First-principles data

- wurtzite GaN (P63mc), Li on Ga's site next to interstitial Li, charge 0, spin 1/2, about Cs symmetry, nucleus: Ga with 4 N at 1.94 to 1.95 Å, 4.37 Å from the atom with the most spin, mean of 2 alike: r²SCAN on HSE06 geometries (remark: the isotropic part lacks core polarization; in a test radical the isotropic part was over 25% off the all-electron value) isotropic hf interaction constant a of ⁶⁹Ga -11.9 MHz, b(⁶⁹Ga) (axial hf term, A∥ = a + 2b) 0.86 MHz